First-principles data

Li2CaPuF8 (I-4, No. 82) by r2SCAN => calculated minimum direct energy gap 1.97 eV, calculated SOC-corrected band gap 1.79 eV
Ba2LaAsO6 (Fm-3m, No. 225) by HSE06 => calculated minimum direct energy gap 5.70 eV, calculated SOC-corrected band gap 5.65 eV
Bi4Ti3O12 (Cc, No. 9) by HSE06 => calculated minimum direct energy gap 3.92 eV, calculated SOC-corrected band gap 3.31 eV, calculated smallest direct gap including spin–orbit coupling (SOC) 3.46 eV; vs measured: Bi4Ti3O12 (phase not stated): band gap = 3.1 eV
NaLaRhH5 (P4/nmm, No. 129) by HSE06 => calculated minimum direct energy gap 0.84 eV, calculated SOC-corrected band gap 0.70 eV